First-principles data

With r2SCAN+rVV10 with HSE06 band edges, we obtain for a film of cubic LaPt₂(111) on hexagonal AlN(112̄0) (remark: this method failed a lab check: a barrier's change between two metals on one substrate) an n-type SBH of 2.92 eV and a p-type SBH of 2.73 eV.
Calculations on P4/nmm WO3(001) on I41/amd TiO2(112) with r2SCAN+rVV10 yield an interfacial work of separation of 1.30 J m-2, a shortest nearest-neighbor distance across the interface of 1.95 Å and an interfacial dipole of -0.301 eV.
With r2SCAN+rVV10, we obtain for a hexagonal BeO(101̄0)/tetragonal Ba₂ZrO₄(001) stack an interfacial work of separation of 1.47 J m-2, a shortest nearest-neighbor distance across the interface of 1.72 Å and an interfacial dipole of 3.14 eV.
With r2SCAN+rVV10, we obtain for a cubic BaF₂(111)/cubic Xe(111) stack, coincidence cell 3 an interfacial work of separation of 0.132 J m-2, a shortest nearest-neighbor distance across the interface of 3.52 Å and an interfacial dipole of 0.103 eV.
With PBEsol, we obtain for a (110)-oriented Ga1 Ir1 Ti6 surface (#200) an E_surf of 2.21 J m-2.
Calculations on the antifluorite Na₂O(110)/cubic Li₂S(110) heterojunction, coincidence cell 3 with r2SCAN+rVV10 with HSE06 band edges yield a VBM of Na₂O relative to Li₂S of -1.26 eV and a CBM of Na₂O relative to Li₂S of -1.99 eV.
Calculations on the AlₓGa₁₋ₓAs (x = 0.1875)/In₀.₅₆₂₅Al₀.₄₃₇₅As₀.₀₆₂₅P₀.₉₃₇₅ heterojunction grown on GaAs(001) with HSE06 + SOC yield a CBM of In₀.₅₆₂₅Al₀.₄₃₇₅As₀.₀₆₂₅P₀.₉₃₇₅ relative to Al₀.₁₈₇₅Ga₀.₈₁₂₅As of 0.101 eV, a VBM of Al₀.₁₈₇₅Ga₀.₈₁₂₅As relative to In₀.₅₆₂₅Al₀.₄₃₇₅As₀.₀₆₂₅P₀.₉₃₇₅ of 0.551 eV, a calculated band gap of Al₀.₁₈₇₅Ga₀.₈₁₂₅As of 1.53 eV and a calculated band gap of In₀.₅₆₂₅Al₀.₄₃₇₅As₀.₀₆₂₅P₀.₉₃₇₅ of 2.19 eV.
Experimentally, Ni on HfO2 has a Schottky barrier for electrons of 3.4 eV (ALD film on (100) Si, internal photoemission). Calculations on Ni(001) on HfO2(110) (polar orthorhombic hafnia structure) with r2SCAN+rVV10 with HSE06 band edges yield an n-type SBH of 2.97 eV.